compound  case  method  remark  result
amorphous ternary oxide containing indium and gallium in a mole ratio of 2 to 1  O atom (bonded to 3 In and 1 Ga at 1.82 to 2.39 Å), pristine structure from quench run 2  r2SCAN with semicore states  such values missed their lab check; a learned potential made the glass  ¹⁷O quadrupolar coupling constant C_Q -2.27 MHz
gas-phase dissociative electron attachment e⁻ + BCl(OiPr) → B(OiPr) + Cl⁻  -  PBE0-D3(BJ)//ωB97X-D3(BJ)  not checked against measurements  E_th (thermochemical, 0 K) -0.10 eV